First-principles data

MoWN2 (P-3m1, trigonal), -3.6% uniaxial strain parallel to [0001] | PET-OMAD-S (machine-learned potential) | volume per atom 9.8 Å^3/atom